First-principles data

* ordered Cd<sub>0.5</sub>Zn<sub>0.5</sub>Se<sub>0.5</sub>Te<sub>0.5</sub> (P3m1), (11-20) facet, 4.3 Å film: PET-OMAD-S+D3(BJ) (machine-learned potential) surface energy 0.39 J/m²
* Si5 Sn1 (P31m), neutral point defect H<sub>i</sub>, 36-atom cell, Si-rich: DFT (LDA) (remark: doubtful: it includes the strain energy of another functional's geometry) formation energy 0.76 eV
* ZrCl (R-3m), sheet, 2 layers: DFT (LDA) cleavage energy 0.20 J/m²
* Al2 As3 Ga1 (Imm2), (010) facet, 6.1 Å film: DFT-PBE ionization potential 5.18 eV
* Al2 Mg1 N8 Si3 Zn2 (Pm): DFT-PBEsol hole mass (harmonic mean over directions) 0.964 m_e, energy of mixing from Zn3Al2Si3N8 and Mg3Al2Si3N8 in the Pm structure 0.920 meV/atom
* KSn2AsBr2 (P-6m2), (11-20) surface, 6.3 Å film: DFT-PBE (remark: doubtful: it includes the strain energy of another functional's geometry) surface energy 0.25 J/m²
* ordered Sn<sub>0.125</sub>Si<sub>0.875</sub> (Cmm2), (010) facet, 14.3 Å film, hydrogen-capped: DFT-PBEsol surface energy relative to the bulk and H2 molecules 0.382 J/m²
* Pt2InAs (Pmn21), (100) surface, 5.5 Å film: DFT-PBE density of states within about 0.2 eV of the Fermi level 0.508 states/eV per atom
* Co3 Ni1 Si8 (Fmmm), point defect Ru<sub>Co</sub> (site 2 of 2), 1 in 6: RPBE density of states within about 0.4 eV of the Fermi level 0.312 states/eV per atom
* antifluorite magnesium germanide: PBE+D3 theoretical band gap 0.15 eV [observed: band gap 0.54 eV (antifluorite, 298 K)]
* CuPt-ordered Ga<sub>0.5</sub>In<sub>0.5</sub>Sb: DFT-HSE06 theoretical band gap 0.37 eV [observed: Ga0.5In0.5Sb (alloy, F-43m): band gap 0.43 eV]
* rutile vanadium dioxide (P4<sub>2</sub>/mnm), (100) facet, 4.5 Å film: DFT-PBE density of states within about 0.2 eV of the Fermi level 0.384 states/eV per atom, spin polarisation near the Fermi level 99.87 %, largest spin moment on one atom 1.029 μB